Computed values

- AgGaOS (P21/c): HISS computed band gap by HISS 2.46 eV, computed excess of the least direct gap over the band gap by HISS 0.15 eV
- VMo2O6 (P42/mnm): r²SCAN+U+rVV10 density 5.74 g/cm³, energy above competing phases 13 meV/atom, states at Fermi level 0.20 per eV per atom
- TbNiZn (P-62m), (10-10) surface: RPA, on RPBE's structures adsorption energy of CO in the RPA -2.03 eV
- Al5Ag5Ba2 (Amm2, #38): DFT-r2SCAN formation energy -0.31 eV per atom
- Cs2Pd3Se4 (Fmmm), neutral Se vacancy, Se-rich: DFT-r2SCAN formation energy 2.38 eV
- Bi3AcS6 (P21/m, #11): DFT-r2SCAN formation energy -0.93 eV per atom
- CrSrF4 (I4/mcm, #140): r²SCAN+U (remark: the magnetic order is undecided) largest atomic moment 3.07 μB, magnetisation 0.53 T, lead of parallel spins over the best other order 0.0 meV per magnetic atom
- orthorhombic perovskite InYO3: a search for surface states (r²SCAN) (remark: may differ on a face or cut of like energy) computed reach of empty surface states into the gap 0.37 eV, computed reach of filled surface states into the gap 0.43 eV, computed part of the gap that surface states fill 0.81 eV
- NiLa4O8 (Cmmm, #65): r²SCAN+U+rVV10 computed band gap 1.09 eV
- PdZrSi (Pnma, #62): DFT-r2SCAN bulk modulus 172 GPa
- FeReZr (Amm2, #38): r²SCAN+rVV10 density 11.47 g/cm³, energy above competing phases 21 meV/atom, cohesive energy 6.58 eV/atom, states at Fermi level 0.62 per eV per atom
- ThCa6O8 (Fm-3m, #225), (311) facet: DFT-r2SCAN surface energy 0.96 J/m²
- Y6TeO12 (R-3, #148), (0001) facet: DFT-r2SCAN semilocal electron affinity 2.82 eV, semilocal ionisation energy 6.51 eV
- Ni4Ta3 (I4/mmm, #139), (001) facet: DFT-r2SCAN (remark: on the second side of (001), next to Ni) barrier to splitting gaseous CH4 in r2SCAN 0.722 eV, transition-state energy for splitting CH4 in r2SCAN 0.72 eV
- PtPbTe (P213, #198): DFT-r2SCAN density 11.85 g/cm³, energy above competing phases -15 meV/atom, cohesive energy 4.01 eV/atom, states at Fermi level 0.19 per eV per atom
- Ru7Mo (P-6m2, #187): DFT-r2SCAN computed band gap 0.00 eV
- Ti3Si (P63/mmc, #194): DFT-r2SCAN volume 15.4 Å³ per atom
- RuCaNaGe2 (C2/m, #12): DFT-r2SCAN formation energy -0.40 eV per atom
- CuCa2O2Cl2 (I4/mmm, #139): r²SCAN+rVV10 formation energy -2.41 eV per atom
- zinc-blende GeSi (F-43m, #216), (110) facet, atoms: as cut, against: water: band alignment (HSE06, as a correction to r²SCAN+rVV10) margin for making hydrogen at pH 7 by HSE06 -0.21 eV, margin for making oxygen at pH 7 by HSE06 0.07 eV, limiting margin for splitting neutral water by HSE06 -0.21 eV
- BiAl(BO3)2 (C2), (111) surface: DFT-r2SCAN surface energy 0.86 J/m²
- ZnAuPd6 (Fm-3m, #225): DFT-r2SCAN magnetic moment 0.00 μB per atom
- Sn3Se3S (P21/m, #11): r²SCAN+rVV10 volume 26.2 Å³ per atom
- V20Si4C7P (Cmm2, #35), (110) facet: DFT-r2SCAN surface energy 2.76 J/m²